DFT results

monoclinic Ba$_{2}$GaSnAs in P2$_{1}$/m, No. 11 by HSE06 hybrid DFT -> theoretical electronic band gap 0.28 eV